Simulation summary

ferroelectric LiTaO3 (R3c), Pd on Ta's site
functional: DD-RSH-CAM
remark: less sure for a partly filled d or f shell; the carriers may be the host's own; a charge may not be stable
(+3/+2) charge transition level above the VBM: 1.54 eV
(+3/+2) charge transition level below the CBM: 5.00 eV

a Ga vacancy near the interface of pseudomorphic Al0.5Ga0.5N on GaN(0001), 4.2 Å into the GaN from interface 2, the N face, (000-1), of GaN against Al0.5Ga0.5N, at a site bonded to 4 N, Fermi level at the VBM of GaN, against α-Ga
functional: DFT-r2SCAN
remark: one site in one model; not checked against measurements
formation energy, charge state 0: 7.45 eV
formation energy, charge state -1: 8.38 eV
formation energy, charge state -2: 9.73 eV
formation energy, charge state -3: 11.50 eV

Ge(111), with one H on each top Ge atom, band of the symmetric Mo-O stretch of O bonded to Mo (one mode per cell) at the reacting site after the step Ge-H* + MoO2Cl2 → Ge-MoO2Cl* + HCl, 1.2 nm² cell
functional: r2SCAN+rVV10
remark: the product may have lower forms
average length of the stretching bonds: 1.688 angstrom
bond-projected interatomic force constant in Cartesian coordinates: 48.5 eV/Å²

bare monoclinic HfO₂(001) substrate, ordered monolayer of the alcohol C10H5F17O (R-OH → RO* + H*, R = 1H,1H,2H,2H-perfluorodecyl, H* on a surface anion), Γ = 3.79 molecules nm⁻², 1/cell
functional: rev-vdW-DF2
remark: this kind of calculation missed its lab check
SAM thickness (uncoated surface's top atom to molecules' top atom, H atoms excluded): 13.4 angstrom

SiH₂I₂* → SiHI₂* + H* on tetragonal WSi₂(112), Si-terminated, 4.8 CH₃ nm⁻² precoverage, simulation cell of 1.24 nm² in the surface plane
functional: harmonic transition-state theory on optB88-vdW//rev-vdW-DF2
remark: the same calculation in rev-vdW-DF2 missed its lab check on clean surfaces' barriers; the surface itself rearranges; the layer rearranges into a higher form than its reference, and a lower one may exist
base-10 logarithm of the forward reaction rate constant in s⁻¹ at 200 °C: 2.0
base-10 logarithm of the forward reaction rate constant in s⁻¹ at 300 °C: 3.9
base-10 logarithm of the forward reaction rate constant in s⁻¹ at 400 °C: 5.2
300 °C reverse rate constant per site at unit coverages, log10(k/s⁻¹): 2.7
log10 γ (reaction probability per gas-phase collision with the surface, no blocking by the layer, 300 °C): -9.3

gas-phase silylation Ti(CH3)2Cp2 + SiH4 → Ti(SiH3)(CH3)Cp2 + CH4
functional: transition-state theory with Eckart tunneling on PW6B95-D3(BJ)//ωB97X-D3(BJ)
remark: not checked against measurements
log10 rate constant (cm3 molecule-1 s-1, 100 °C, high-P limit): -28.9
log10 rate constant (cm3 molecule-1 s-1, 200 °C, high-P limit): -25.9
log10 rate constant (cm3 molecule-1 s-1, 300 °C, high-P limit): -23.9
log10 rate constant (cm3 molecule-1 s-1, 400 °C, high-P limit): -22.5

ruthenium metal (No. 194), ordered alloy with Mo substituting for 1 of 16 Ru atoms, charge-neutral Ru₁₅Mo cell with P-6m2 symmetry, under [0001] uniaxial tensile stress, remaining stresses zero
functional: DFT-r2SCAN
σ_true at 1% tensile strain: 5.75 GPa
σ_true at 2.5% tensile strain: 13.8 GPa
σ_true at 5% tensile strain: 25.6 GPa
σ_true at 7.5% tensile strain: 35.5 GPa
σ_true at 8.8% tensile strain: 39.6 GPa
σ_true at 10% tensile strain: 43.2 GPa

amorphous InZnO_x (In/Zn = 1/5), Zn atom (neighbours O at 1.94, 1.95 and 2.02 Å; H at 1.77 Å; nearest metal Zn at 2.70 Å; 1.77 Å from the defect) at an O vacancy holding one H (charge +1; as H on metal; the missing O was bonded to 4 Zn; nearest metals Zn at 1.9 Å, Zn at 1.9 Å, Zn at 2.1 Å, Zn at 2.6 Å and Zn at 3.2 Å)
functional: LAK on r2SCAN geometries
remark: such values missed their lab check; a learned potential made the glass
zinc-67 quadrupolar coupling C_Q: 20.3 MHz
asymmetry parameter η of the electric field gradient tensor: 0.05

gaseous Mo(C4H6)(CO), name: (butadiene)(carbonyl)molybdenum
functional: G0W0@ωB97X-D3(BJ)//ωB97X-D3(BJ)
remark: not checked against measurements
BE of occupied level 13 (levels counted from the highest, degeneracies grouped): 17.3 eV
BE of occupied level 14 (levels counted from the highest, degeneracies grouped): 17.6 eV
BE of occupied level 15 (levels counted from the highest, degeneracies grouped): 20.5 eV
BE of occupied level 16 (levels counted from the highest, degeneracies grouped): 22.8 eV
BE of occupied level 17 (levels counted from the highest, degeneracies grouped): 25.2 eV
BE of occupied level 18 (levels counted from the highest, degeneracies grouped): 32.6 eV

fluorinated m-HfO₂(-111) with 18.3 F/nm², reaction Hf(C2H5)2* + F* + C2H6(g) → Hf(C2H5)3* + HF(g) at a top Hf atom (originally bonded to 6 F; already out on the surface, 6.3 Å from its lattice site), with surface reconstruction, 1.31 nm² surface cell
functional: r2SCAN+rVV10
remark: not checked against measurements; the surface has many rebuilt forms, and lower ones may exist; the surface is metastable, as it has a lower form
ΔE_rxn for the ligand-uptake step: 2.61 eV

gas-phase reaction SiH(CH₃)(OH)₂ + H₂O → SiH(OH)₃ + CH₄
functional: r2SCAN-D4//ωB97X-D3(BJ)
heat of reaction ΔH at 298 K: -117.1 kJ/mol

amorphous In-Ga-Zn oxide (In:Ga:Zn = 1:3:2), O atom (bonded to 2 Ga and 1 Zn at 1.84 to 2.00 Å), defect-free, quenched sample 6
functional: LAK on r2SCAN geometries
remark: such values missed their lab check; a learned potential made the glass
¹⁷O quadrupole coupling constant (C_Q): 4.56 MHz

monoclinic AuAl (No. 11), C at a vacancy of Au near Au on Al's site, replacing one 2e Al atom whose nearest neighbor is Au at 2.61 Å, cell with β = 92°
functional: DFT-r2SCAN
remark: may depend on the cell's size
off-site displacement of C relative to the nearest Au site of the defect-free lattice: 1.58 angstrom

interstitial H near the Si(001)/Al₂O₃ interface, 3.7 Å from interface 1 into the Si, upper Si(001)–Al₂O₃ interface, q = +1: bonded to 2 Si, q = -1: bonded to 1 Si
functional: TASK
remark: one site in one model; its depth differs with its charge; the same calculation in HSE06 missed its lab check
effective correlation energy U_eff at charge state 0: 0.18 eV

C on Si's site with added H near the interface of nitrided SiO2 on the polar faces of 4H-SiC, 5.8 Å into 4H-SiC from interface 1, Si face (0001) of 4H-SiC against nitrided SiO₂
functional: DFT-HSE06
remark: one site in one model; not checked against measurements
binding energy (bound if positive) versus interstitial H at a depth of 4.9 Å in 4H-SiC, Fermi energy at the VBM of 4H-SiC: 1.85 eV
binding energy of H (positive for bound) referenced to the H interstitial 4.9 Å deep in 4H-SiC, E_F at midgap of 4H-SiC: 1.96 eV
binding energy (positive if bound) relative to interstitial H 4.9 Å into the 4H-SiC, Fermi level at the CBM of 4H-SiC: 1.28 eV

the aqueous conversion of [Ce(C2H4NO2)3(H2O)3] (tricapped trigonal prismatic, doublet, ligand bound by 3 amine N and 3 carboxyl O) to [Ce(C2H4NO2)3(H2O)] (capped trigonal prismatic, doublet, ligand bound by 3 amine N and 3 carboxyl O), balanced by liquid water; ligand, in any protonation state: glycinate
functional: PBE0-D3(BJ)/SMD//B3LYP-D4 with no outer waters
remark: not checked against measurements
standard-state Gibbs free energy change (25 °C): -4.4 kJ/mol